{"formula": "Cr1 Fe1 Mg1 O4", "sg": "Imma", "case": "(1 0 3)-oriented surface", "xc": "r²SCAN+U", "remark": "may be polar", "γ_surf [J m⁻²]": 1.74}
{"formula": "Cu3 Ir1", "sg": "Pnma", "case": "(0 1 0)-oriented surface", "xc": "r2SCAN", "γ_surf [J m⁻²]": 1.82}
{"formula": "Fe3 Ir4", "sg": "I4/mmm", "case": "(1 0 1)-oriented surface", "xc": "r2SCAN", "γ_surf [J m⁻²]": 2.61}
{"formula": "K5Te3", "sg": "I4/m", "case": "(321) surface", "xc": "r2SCAN", "γ_surf [J m⁻²]": 0.26}